Compound & Space group & System & Theory & Remark & Result \\
\hline
MnCaSi2O6 & R-3 & - & DFT-r2SCAN & - & largest atomic spin magnetic moment 4.446 μB \\
AlGaBeSe4 & I-4 & - & DFT-PBEsol & - & elastic stiffness constant C13 37.80 GPa; elastic stiffness constant C33 78.77 GPa; elastic stiffness constant C44 42.21 GPa; ν_VRH 0.243; longitudinal acoustic velocity (polycrystalline average) 4.495 km/s; S-wave velocity of the polycrystalline material 2.618 km/s \\
potassium sulfide (K2S) & P4_2/mnm & - & DFT-HSE06 & - & calculated bandgap energy 2.40 eV \\
KRbAs2F8 & C2 & - & SevenNet-l3i5 (machine-learned potential) & - & formation energy from the elements -2.47 eV per atom \\
Mg5S3SeTe & Imm2 & - & DFT-HSE06 & - & calculated direct band gap 2.817 eV; G_Hill 18.08 GPa; Young's modulus E in the Hill approximation 48.58 GPa; ν_VRH 0.343; longitudinal acoustic velocity (polycrystalline average) 5.224 km/s; S-wave velocity of the polycrystalline material 2.551 km/s \\
AlIn3Te6 & Cm & - & HSE06+D3(BJ) & - & volume 30.6 A^3/atom \\
CuSn2ZrN & P4/mmm & - & PET-OMAD-S (machine-learned potential) & - & volume 18.7 A^3/atom \\
In4GaAs3P2 & R3m & at p = 1 GPa & PET-OMat-S (machine-learned potential) & - & volume 26.7 A^3/atom \\
ZnIn2 & I4/mcm & - & PET-OMat-S (machine-learned potential) & - & formation energy from the elements 0.02 eV per atom \\
HfSnO4 & Cmmm & +1% biaxial strain in the (001) plane & DFT-PBEsol & - & volume 12.5 A^3/atom \\
WInScO6 & P-31c & - & DFT-PBEsol & - & volume 11.9 A^3/atom \\
HfNiGe2 & P4/nmm & - & DFT-r2SCAN & - & DOS within ~0.2 eV of EF 0.550 states/eV per atom \\
Ag4LaCa & Imm2 & - & PET-OMat-S (machine-learned potential) & without LO-TO splitting & highest-frequency Γ mode without LO–TO splitting 155 cm^-1 \\
PbMg3Se4 & Pmmm & - & PET-OMat-S (machine-learned potential) & without LO-TO splitting & highest-frequency Γ mode without LO–TO splitting 241 cm^-1 \\
Cs2ScAlTe4 & C2 & +3% biaxial strain in the (001) plane & MACE-MPA-0 (machine-learned potential) & - & volume 46.6 A^3/atom \\
Y6O & P-31m & - & DFT-HSE06 & doubtful: it includes the strain energy of another functional's geometry & formation energy from the elements -0.82 eV per atom \\